Simulation summary

compound & system & theory & remark & average O 1s XPS binding-energy shift (initial-state approximation, referenced to the same atoms without the defect) [eV] \\
\hline
amorphous InGaZnO4 of low density (5.24 g/cm³) & 10 O atoms (those within 4 Å of the defect) at an O vacancy (charge +2; the missing O was bonded to 1 In, 1 Ga and 2 Zn; nearest metals In at 2.3 Å, Zn at 2.4 Å, Zn at 2.5 Å, Ga at 2.8 Å and Zn at 3.4 Å) & DFT-r2SCAN & not checked against measurements; a learned potential made the glass; without the cell's charged background, about 0.2 eV higher per unit of positive charge & 0.34 \\